First-principles data

- F-terminated amorphous SiO2 (4.1 F nm⁻²), O atom (bonded to H and P; donating an H bond to O) of intact adsorbed BuPO3H2, coverage = 0.69/nm2: PBEsol ΔSCF on r²SCAN+rVV10 geometries (remark: not checked against measurements; one small patch, and a learned potential made the glass; the surface is metastable, as it has a lower form) core-level O 1s binding-energy shift (relative to O bonded to H and P in gaseous BuPO3H2) 0.25 eV
- a-InGaZnO (In:Ga:Zn = 3:1:1), O atom (neighbours Ga at 1.82 Å (which has 5 O), Ga at 1.85 Å (4 O), In at 2.47 Å (6 O); 2.35 Å from the defect) at an O vacancy with one H 2.8 Å away (charge -1; as H on metal; the missing O was bonded to 3 In; the metals nearest to the vacant site are In at 1.6 Å, In at 1.8 Å, In at 2.3 Å, In at 3.2 Å and Ga at 3.6 Å): r²SCAN ΔSCF (remark: not checked against measurements; a learned potential made the glass; it may ionize in a larger cell; metals trap two of the electrons, and in HSE06 such forms are almost never as stable as charge +1; without the cell's charged background, about 0.2 eV higher per unit of positive charge) core-level O 1s binding-energy shift (relative to its element's mean in the defect-free film) -0.12 eV
- a-InGaZnO (In:Ga:Zn = 2:1:2), O atom (of a hydroxyl; neighbours Ga at 1.92 Å (which has 4 O), In at 2.15 Å (6 O); H at 0.989 Å; 0.99 Å from the defect) at an O vacancy holding two H (charge +2; as one H on metal and a hydroxyl; the missing O was bonded to 1 In, 1 Ga and 1 Zn; nearest metals Ga at 1.7 Å, In at 2.3 Å, Zn at 2.4 Å, In at 3.3 Å and Zn at 3.4 Å): r²SCAN ΔSCF (remark: a learned potential made the glass; without the cell's charged background, about 0.2 eV higher per unit of positive charge) core-level O 1s binding-energy shift (relative to its element's mean in the defect-free film) 1.67 eV
- hexagonal lanthanum oxide, germanium–zirconium defect pair (Ge_{La}–Zr_{La}), charge +2, atom: O with 1 Ge at 1.81 Å, 1 Zr at 2.20 Å and 2 La at 2.55 Å, 1.8 Å from the defect: HSE06 ΔSCF on r²SCAN geometries (remark: such values missed their lab check) core-level O 1s binding-energy shift (relative to the same site in the perfect crystal) 1.56 eV, core-level O 1s binding-energy shift (relative to the mean over O's sites in the perfect crystal) 1.69 eV